Computed values

| formula | system | theory | remark | result |
|---|---|---|---|---|
| gaseous hydroxytrimethylsilane (SiMe3(OH)) | O atom (bonded to H and Si), isolated-molecule calculation | r2SCAN ΔSCF on r2SCAN+rVV10 geometries | - | binding energy Eb of the oxygen 1s level with respect to the vacuum level on a scale anchored to one measured peak 538.13 eV; O 1s chemical shift referenced to the oxygen atom bonded to 2 H in the free H2O molecule -1.77 eV; initial-state contribution to the O 1s core-level shift relative to O bonded to 2 H in gas-phase H2O -0.51 eV; screening term in ΔEB(O 1s) relative to O bound to 2 H in H2O(g) -1.26 eV |
| bare CoSi2(111) slab whose topmost trilayer is Si–Co–Si | O atom (bonded to C; one of 4 alike) of intact adsorbed W(CO)6, θ = 0.91 nm⁻² | r2SCAN ΔSCF on r2SCAN+rVV10 geometries | its lab check passed, but had no case like this; partly dissociated, with a bond stretched by over 18%; at best metastable, as a reacted form is lower | binding energy of the O 1s photoemission line (zero at the Fermi level, calibrated using one measured line) 532.18 eV |
| hydroxylated α-Al2O3(0001) slab carrying 15.3 bridging OH groups per square nanometer of surface | surface O atom (bonded to H and 2 Al, and to Hf of the adsorbate; donating 2 H bonds to O; level with the adsorbate-free surface's top heavy atom; one of 3 alike) beside intact adsorbed HfCl4, θ = 0.73 nm⁻² | r2SCAN ΔSCF on r2SCAN+rVV10 geometries | its lab check passed, but had no case like this | oxygen 1s ionisation energy referred to the adsorbate-free surface's vacuum level after calibration against a single measured line 536.15 eV; O 1s relative binding energy (substrate line set to zero) 1.91 eV; initial-state contribution to the O 1s core-level shift relative to the substrate peak 1.53 eV; final-state relaxation term in BE(O 1s) − BE(substrate O 1s) 0.38 eV |
| bare Cu2O(111) | surface O atom (bonded to 3 Cu, and to Hf of the adsorbate; 0.3 Å above the adsorbate-free surface's top heavy atom; one of 2 alike) beside the adsorbed product of the step HfCl4 → HfCl3* + Cl*, coverage 0.81 per nm² | PBEsol ΔSCF on r2SCAN+rVV10 geometries | its lab check passed, but had no case like this; another termination may be more stable; the surface is metastable, as it has a lower form; the product may have lower forms; less sure, as electrons probably drifted into a level that the hole pulls down | oxygen 1s ionisation energy referred to the adsorbate-free surface's vacuum level after calibration against a single measured line 535.84 eV; O 1s relative binding energy (substrate line set to zero) -0.17 eV |
| a-SiO2 with OH coverage of 4.1 nm⁻² | surface O atom (bonded to H and Si, and to Al of the adsorbate; donating an H bond to O; 1.3 Å below the adsorbate-free surface's top heavy atom) beside intact adsorbed AlEt3, θ = 0.69 nm⁻² | PBEsol ΔSCF on r2SCAN+rVV10 geometries | its lab check passed, but had no case like this; one small patch, and a learned potential made the glass; the surface is metastable, as it has a lower form; at best metastable, as a reacted form is lower | oxygen 1s ionisation energy referred to the adsorbate-free surface's vacuum level after calibration against a single measured line 539.21 eV; O 1s relative binding energy (substrate line set to zero) 1.05 eV |
| bare NiSi(010), in the setting Pnma, whose b is the shortest axis | O atom (bonded to H and O) of intact adsorbed H2O2, coverage 0.89 per nm² | RPBE ΔSCF on r2SCAN+rVV10 geometries | its lab check passed, but had no case like this; the thin slab distorts; the surface is metastable, as it has a lower form; at best metastable, as a reacted form is lower | binding energy of the O 1s photoemission line (zero at the Fermi level, calibrated using one measured line) 531.65 eV |
| hydroxylated monoclinic ZrO2(-111), with 2.3 terminal OH, 2.3 bridging OH and 2.3 H2O per nm² | surface O atom (bonded to 4 Zr; 3.2 Å below the surface's top heavy atom; one of 6 alike) | PBEsol ΔSCF on r2SCAN+rVV10 geometries | its lab check passed, but had no case like this | binding energy Eb of the oxygen 1s level with respect to the vacuum level on a scale anchored to one measured peak 535.09 eV; O 1s relative binding energy (substrate line set to zero) 0.43 eV |
| gaseous phosphoryl chloride (POCl3) | O atom (bonded to P), isolated molecule | RPBE ΔSCF on r2SCAN+rVV10 geometries | - | binding energy Eb of the oxygen 1s level with respect to the vacuum level on a scale anchored to one measured peak 537.81 eV; O 1s chemical shift referenced to the oxygen atom bonded to 2 H in the free H2O molecule -2.09 eV |
| hydroxylated MgO(111) (13.1 bridging OH/nm²) | - | HSE06 ΔSCF on r2SCAN+rVV10 geometries | - | O 1s binding energy (interior line, about 3 Å deep, referenced to the vacuum level, calibrated to one measured line) 532.09 eV |
| bare Ru(0001) | O atom (bonded to 3 Ru of the surface) of the adsorbed product of the step MoO2Cl2 → MoOCl2* + O*, coverage 0.99 per nm² | r2SCAN ΔSCF on r2SCAN+rVV10 geometries | its lab check passed, but had no case like this; the product may have lower forms | binding energy of the O 1s photoemission line (zero at the Fermi level, calibrated using one measured line) 530.36 eV |
| (0001)-oriented wurtzite-phase ZnO, surface-hydroxylated to 5.6 bridging OH groups/nm² | surface O atom (bonded to Zn, and to Sn of the adsorbate; accepting an H bond from O; 0.5 Å above the adsorbate-free surface's top heavy atom) beside the adsorbed product of the step O-H* + Sn(NMe2)4 → O-Sn(NMe2)3* + HNMe2, θ = 0.92 nm⁻² | HSE06 ΔSCF on r2SCAN+rVV10 geometries | its lab check passed, but had no case like this; the slab has an unscreened polarization field; the slab's own field lowers the top's lines by roughly 0.2 eV against the substrate's; the product may have lower forms | oxygen 1s ionisation energy referred to the adsorbate-free surface's vacuum level after calibration against a single measured line 532.11 eV; O 1s relative binding energy (substrate line set to zero) -1.00 eV |
| pristine NiAl(110) | O atom (bonded to H and C, and to Al of the surface) of intact adsorbed MeOH, θ = 1.08 nm⁻² | r2SCAN ΔSCF on r2SCAN+rVV10 geometries | its lab check passed, but had no case like this | binding energy of the O 1s photoemission line (zero at the Fermi level, calibrated using one measured line) 533.91 eV |
| pristine am-InGaZnO4 surface | O atom (bonded to C and Si; O-C 1.41 Å, O-Si 1.69 Å) of intact adsorbed Si(OEt)4, θ = 0.86 nm⁻² | PBEsol ΔSCF on r2SCAN+rVV10 geometries | its lab check passed, but had no case like this; one small patch, and a learned potential made the glass; at best metastable, as a reacted form is lower | oxygen 1s ionisation energy referred to the adsorbate-free surface's vacuum level after calibration against a single measured line 537.11 eV; O 1s relative binding energy (substrate line set to zero) 1.03 eV |
| gaseous tris(tert-butoxy)(hydroxy)silane (Si(OH)(OtBu)3) | O atom (bonded to C and Si; one of 3 alike), isolated molecule | r2SCAN ΔSCF on r2SCAN+rVV10 geometries | - | binding energy Eb of the oxygen 1s level with respect to the vacuum level on a scale anchored to one measured peak 537.13 eV; O 1s chemical shift referenced to the oxygen atom bonded to 2 H in the free H2O molecule -2.77 eV; initial-state contribution to the O 1s core-level shift relative to O bonded to 2 H in gas-phase H2O -0.62 eV; screening term in ΔEB(O 1s) relative to O bound to 2 H in H2O(g) -2.15 eV |
| Ir(111) with a quarter monolayer of O adsorbed at fcc hollows in a (2×2) pattern | O atom (bonded to H and C; donating an H bond to O) of intact adsorbed HCOOH, θ = 0.98 nm⁻² | PBEsol ΔSCF on r2SCAN+rVV10 geometries | - | binding energy of the O 1s photoemission line (zero at the Fermi level, calibrated using one measured line) 533.16 eV |
| hydroxylated monoclinic HfO2 (-111) facet with 2.3 terminal OH and 2.3 μ-OH groups per nm² | surface O atom (bonded to 3 Hf, and to Mo of the adsorbate; 1.5 Å below the adsorbate-free surface's top heavy atom) beside the adsorbed product of the step O-H* + MoO2Cl2 → O-MoO2Cl* + HCl, θ = 0.76 nm⁻² | r2SCAN ΔSCF on r2SCAN+rVV10 geometries | its lab check passed, but had no case like this; the product may have lower forms | oxygen 1s ionisation energy referred to the adsorbate-free surface's vacuum level after calibration against a single measured line 535.19 eV; O 1s relative binding energy (substrate line set to zero) -0.02 eV; initial-state contribution to the O 1s core-level shift relative to the substrate peak -0.01 eV; final-state relaxation term in BE(O 1s) − BE(substrate O 1s) -0.01 eV |
| pristine anatase TiO2(101) | surface O atom (bonded to 2 Ti, and to Mo of the adsorbate; 0.1 Å above the adsorbate-free surface's top heavy atom) beside the adsorbed product of the step MoO2Cl* → MoO2* + Cl* (earlier: MoO2Cl2 dissociates at its bond to Cl), θ = 0.86 nm⁻² | r2SCAN ΔSCF on r2SCAN+rVV10 geometries | its lab check passed, but had no case like this; the product may have lower forms | oxygen 1s ionisation energy referred to the adsorbate-free surface's vacuum level after calibration against a single measured line 536.29 eV; O 1s relative binding energy (substrate line set to zero) 0.71 eV; initial-state contribution to the O 1s core-level shift relative to the substrate peak 0.45 eV; final-state relaxation term in BE(O 1s) − BE(substrate O 1s) 0.26 eV |
| hydroxylated (0001) surface of hexagonal La2O3 with 10.0 OH groups per nm² | O atom (in ClMoO2; bonded to Mo, and to La of the surface; accepting an H bond from O) of the adsorbed product of the step O-H* + MoO2Cl2 → O-MoO2Cl* + HCl, θ = 0.83 nm⁻² | PBEsol ΔSCF on r2SCAN+rVV10 geometries | its lab check passed, but had no case like this; one of several forms of this termination; the surface is metastable, as it has a lower form; the product may have lower forms; a little less sure, as it converged slowly | oxygen 1s ionisation energy referred to the adsorbate-free surface's vacuum level after calibration against a single measured line 534.34 eV |
| TiN(001)/a-HfO2/TiN(001) stack | O atom (bonded to 3 Hf at 2.15 to 2.21 Å and 1 Ti at 2.21 Å; 2.2 Å into the amorphous HfO2 from the electrode's outer plane) in a stack | LAK ΔSCF on r2SCAN geometries | atoms' shifts narrowly missed their lab check; one small model of the interface; the stack has a lower, rebuilt form; the oxide's binding energies are probably too high | oxygen 1s photoelectron binding energy Eb below the Fermi level, calibrated to one experimental reference line 531.50 eV |
| gaseous bis(1-dimethylamino-2-propoxo)nickel (Ni(dmap)2) | O atom (bonded to C and Ni; one of 2 alike), isolated-molecule calculation | HSE06 ΔSCF on r2SCAN+rVV10 geometries | its lab check passed, but lacked some of these elements | binding energy Eb of the oxygen 1s level with respect to the vacuum level on a scale anchored to one measured peak 535.08 eV; O 1s chemical shift referenced to the oxygen atom bonded to 2 H in the free H2O molecule -4.82 eV |
| 4H-SiC(0001) slab with one H atom bonded to each top-layer Si atom | O atom (in OH; bonded to H, and to Si of the surface; donating an H bond to O) of reacted O3 (split into OH (with H from the slab, on Si) and HO2 (with H from the slab, on Si)), θ = 1.02 nm⁻² | r2SCAN ΔSCF on r2SCAN+rVV10 geometries | other products may be lower | oxygen 1s ionisation energy referred to the adsorbate-free surface's vacuum level after calibration against a single measured line 536.95 eV |
| a-HfO2 between tungsten (110) contacts | O atom (bonded to 2 Hf at 2.03 to 2.16 Å and 2 W at 2.17 Å; 1.6 Å into the amorphous HfO2 from the electrode's outer plane) in a stack | PBEsol ΔSCF on r2SCAN geometries | atoms' shifts narrowly missed their lab check; one small model of the interface; the stack has a lower, rebuilt form; the oxide's binding energies are probably too high | oxygen 1s photoelectron binding energy Eb below the Fermi level, calibrated to one experimental reference line 531.15 eV |
| Mo(110) slab with a p(2×1) array of O adatoms in threefold-coordinated hollows (½ monolayer) | surface O atom (bonded to 3 Mo, and to Mo of the adsorbate; level with the adsorbate-free surface's top heavy atom; one of 2 alike) beside reacted MoOCl4 (split into Cl3MoO (on Mo and O) and Cl (on Mo)), θ = 0.89 nm⁻² | RPBE ΔSCF on r2SCAN+rVV10 geometries | its lab check passed, but had no case like this; other products may be lower | binding energy of the O 1s photoemission line (zero at the Fermi level, calibrated using one measured line) 530.41 eV |
| monoclinic HfO2(010) between Mo(110) electrodes | O atom (bonded to 2 Mo at 2.15 to 2.27 Å and 2 Hf at 2.17 to 2.21 Å; 1.6 Å into the monoclinic HfO2(010) from the electrode's outer plane) in a stack | LAK ΔSCF on r2SCAN geometries | atoms' shifts narrowly missed their lab check; one small model of the interface; the oxide's binding energies are probably too high | oxygen 1s photoelectron binding energy Eb below the Fermi level, calibrated to one experimental reference line 530.70 eV |
| monoclinic HfO2(010) between Pt(111) electrodes | O atom (bonded to 4 Hf at 2.13 to 2.31 Å; 4.2 Å into the monoclinic HfO2(010) from the electrode's outer plane) in a stack | r2SCAN ΔSCF | atoms' shifts narrowly missed their lab check; one small model of the interface; the oxide's binding energies are probably too high | oxygen 1s photoelectron binding energy Eb below the Fermi level, calibrated to one experimental reference line 530.18 eV |
| TaN(001)–amorphous Al2O3–TaN(001) junction with O added at an areal density of 4.8 nm⁻² | added O atom (bonded to 4 Ta at 2.02 to 2.05 Å; 3.3 Å into the electrode from the electrode's outer plane) at interstitial O (3.3 Å into the electrode from the electrode's outer plane) in a stack | LAK ΔSCF on r2SCAN geometries | atoms' shifts narrowly missed their lab check; one small model of the interface; the stack has a lower, rebuilt form; includes a wider rearrangement of the stack | oxygen 1s photoelectron binding energy Eb below the Fermi level, calibrated to one experimental reference line 531.15 eV |
| pristine RuAl(110) | O atom (bonded to C, and to Al of the surface; accepting an H bond from O) of intact adsorbed acetylacetone (enol), θ = 1.00 nm⁻² | r2SCAN ΔSCF on r2SCAN+rVV10 geometries | its lab check passed, but had no case like this | binding energy of the O 1s photoemission line (zero at the Fermi level, calibrated using one measured line) 530.94 eV |
| gaseous tetrakis(tert-butoxo)hafnium (Hf(OtBu)4) | O atom (bonded to C and Hf; one of 4 alike), isolated-molecule calculation | PBEsol ΔSCF on r2SCAN+rVV10 geometries | its lab check passed, but lacked some of these elements | binding energy Eb of the oxygen 1s level with respect to the vacuum level on a scale anchored to one measured peak 536.35 eV; O 1s chemical shift referenced to the oxygen atom bonded to 2 H in the free H2O molecule -3.55 eV |
| a-HfO2 between ruthenium (0001) contacts | O atom (bonded to 4 Hf at 2.05 to 2.69 Å; 2.1 Å from the defect's centre; 3.4 Å into the amorphous HfO2 from the electrode's outer plane) at an O vacancy (2.2 Å into the amorphous HfO2 from the electrode's outer plane) in a stack | PBEsol ΔSCF on r2SCAN geometries | atoms' shifts narrowly missed their lab check; one small model of the interface; the stack has a lower, rebuilt form; includes a wider rearrangement of the stack; the oxide's binding energies are probably too high | oxygen 1s photoelectron binding energy Eb below the Fermi level, calibrated to one experimental reference line 530.44 eV |
| metal-insulator-metal stack of amorphous HfO2 and amorphous SiO2 with TiN(001) electrodes (oxygen excess of 1.7 nm⁻²) | O atom (bonded to 3 Hf at 2.05 to 2.25 Å; 2.9 Å from the defect's centre; 4.3 Å into the amorphous HfO2 from the electrode's outer plane) at interstitial O (2.0 Å into the amorphous HfO2 from the electrode's outer plane) in a stack | PBEsol ΔSCF on r2SCAN geometries | atoms' shifts narrowly missed their lab check; one small model of the interface; includes a wider rearrangement of the stack; atoms move off their sites; the oxide's binding energies are probably too high | oxygen 1s photoelectron binding energy Eb below the Fermi level, calibrated to one experimental reference line 531.07 eV |
| bare Si(100), with buckled dimers (p(2×2)) | O atom (bonded to C and Si, and to Si of the surface) of intact adsorbed SiMe3(OMe), coverage 0.85 per nm² | PBEsol ΔSCF on r2SCAN+rVV10 geometries | its lab check passed, but had no case like this; at best metastable, as a reacted form is lower | oxygen 1s ionisation energy referred to the adsorbate-free surface's vacuum level after calibration against a single measured line 538.85 eV |